We ran LDA+U on α-quartz germanium dioxide (remark: doubtful) and found that its direction-averaged hole mass m<sub>h</sub> (harmonic mean) is 4.591 m_e. We ran PBE on a 2D sheet of lead(II) oxide and found that its electron affinity is 1.96 eV. When monoclinic Na<sub>2</sub>AgAl<sub>3</sub>O<sub>6</sub> (space group No. 15) is calculated with MACE-MPA-0 (machine-learned potential), the mean atomic volume is 10.3 Å³/atom. We ran PBE0@PBE on Bi2Te3 (space group R-3m) and found that its calculated minimum direct band gap is 0.978 eV. Experimentally, it has a smallest direct gap of 0.18 eV. We ran PET-MAD-S 1.6 (machine-learned potential) on hexagonal Al<sub>5</sub>C<sub>3</sub>As (space group No. 186) and found that its mean atomic volume is 13.6 Å³/atom. When tetragonal Ti<sub>2</sub>AgCu (space group No. 99) is calculated with LDA, the calculated band gap is 0.00 eV. We ran PBE+D3(BJ) on trigonal AuSbPBr (space group No. 156) and found that its mean atomic volume is 25.3 Å³/atom. We ran PBE on trigonal WMo<sub>2</sub>CrN<sub>4</sub> (space group No. 156) (-1.5% (0001) biaxial strain) (remark: doubtful) and found that its mean atomic volume is 9.5 Å³/atom. When vanadium aluminum carbide MAX phase (space group No. 194) is calculated with WC, the density of electronic states g(E) within roughly 0.2 eV on either side of the Fermi level is 0.565 states/eV per atom. We ran r²SCAN on rhombohedral SrSc<sub>2</sub>B<sub>2</sub>O<sub>7</sub> (space group No. 155) and found that its formation enthalpy is -3.20 eV per atom. When ScGe2TaO6 (space group Fm-3m) is calculated with SevenNet-l3i5 (machine-learned potential), the lowest zone-center optical phonon frequency (negative if imaginary) is -289.6 cm⁻¹. When rhombohedral W<sub>3</sub>Mo<sub>3</sub>Co<sub>7</sub> (space group No. 160) (lattice fixed to that of Nb<sub>3</sub>Mo<sub>3</sub>Co<sub>7</sub>) is calculated with PBEsol, the density of electronic states g(E) within roughly 0.4 eV on either side of the Fermi level is 1.137 states/eV per atom, the spin polarisation in the vicinity of the Fermi level is -4.27 % and the maximum spin magnetic moment on a single atom is 0.865 μB. When rhombohedral ordered SnS<sub>0.2</sub>Se<sub>0.8</sub> (space group No. 166) (+0.5% (0001) biaxial strain) is calculated with PBEsol, the length of lattice vector a is 4.199 Å, the c is 50.84 Å, the ρ<sub>calc</sub> is 6.042 g/cm³, the mean nearest-neighbour distance is 2.950 Å, the shortest Sn–X distance (X in the first shell) is 2.893 Å and the longest Sn–X distance (X = first-shell neighbor) is 2.975 Å. When rhombohedral ordered Cd<sub>0.5</sub>Zn<sub>0.5</sub>S (space group No. 160) is calculated with MACE-MPA-0 (machine-learned potential), the compression modulus is 57 GPa. We ran LDA on monoclinic Si<sub>2</sub>CO<sub>6</sub> (space group No. 5) (-1.5% (001) biaxial strain) and found that its m<sub>e</sub>* is 0.55 m_e. When a sheet of GeCrTe3 (+3.6% biaxial strain in its plane) is calculated with HSE06, the maximum spin magnetic moment on a single atom is 3.505 μB.